At the r²SCAN ΔSCF on r²SCAN+rVV10 geometries level, a surface As atom (bonded to 3 In, and to Mo of the adsorbate; 0.4 Å below the adsorbate-free surface's top heavy atom) beside the adsorbed product of the step MoO2Cl2 → MoO2Cl* + Cl* on clean InAs(110) (adsorption density 0.64 nm⁻²) (remark: its lab check passed, but had no case like this; its calibration, in a metal, may not carry over; the product may have lower forms) shows an E$_{B}$(As 3d5/2) (adsorbate-free surface E$_{vac}$ = 0, calibrated to one experimental line) of 45.90 eV.